Computed values

Task: estimate the result of a mean-field microkinetic model on r2SCAN+rVV10//rev-vdW-DF2 (worse than guessing on published processes) for thermal ALD of TiSi2 on Si-terminated C49-TiSi2(021) (axes a < c < b) from Ti(CH3)2Cp2, then SiH4, then H2 (doses: 10 Pa for 2 s then 100 Pa for 10 s then 100 Pa for 10 s, with 5 s purges) (remark: this model missed its lab check; the model has no sink for the precursor's carbon, so any that stays limits growth; no growth of TiSi2, with solid SiC favoured; that may be false, as this functional puts deposition too far uphill).
Answer: net Si GPC at 100 °C 0.00 atoms/nm², net Ti GPC at 100 °C 0.00 atoms/nm², net Si GPC at 200 °C 0.00 atoms/nm², net Ti GPC at 200 °C 0.00 atoms/nm², net Si GPC at 300 °C 0.00 atoms/nm² and net Ti GPC at 300 °C 0.00 atoms/nm²

Q: What does a mean-field microkinetic model on optB88-vdW//rev-vdW-DF2 (worse than guessing on published processes) give for thermal ALD of TaSi2 on Si-terminated TaSi2(10-12) from TaH3Cp2, then Si2Cl6, then H2 (doses: 10 Pa for 2 s then 100 Pa for 10 s then 100 Pa for 10 s, with 5 s purges) (remark: this model missed its lab check; the model has no sink for the precursor's carbon, so any that stays limits growth; saturation is unsure, as dense layers rebuild the surface; no growth of TaSi2, with solid TaC favoured; that may be false, as this functional puts deposition too far uphill)?
A: The net Si GPC at 400 °C is -0.071 atoms/nm² and the net Ta GPC at 400 °C is -0.036 atoms/nm².

Task: estimate the result of a mean-field microkinetic model on optB88-vdW//rev-vdW-DF2 (worse than guessing on published processes) for thermal ALD of Ti5Si3 on Si/Ti-terminated Ti5Si3(0001) from Ti(N(CH3)2)4, then SiH2Cl2 (doses: 10 Pa for 2 s then 100 Pa for 10 s, with 5 s purges) (remark: this model missed its lab check; the model has no sink for the precursor's carbon, so any that stays limits growth; some by-products' volatility is assumed; etching, with solid C favoured; that may be false, as this functional puts deposition too far uphill; the amount may depend on the film's assumed reach).
Answer: net Si GPC at 400 °C -5.6 atoms/nm² and net Ti GPC at 400 °C -9.4 atoms/nm²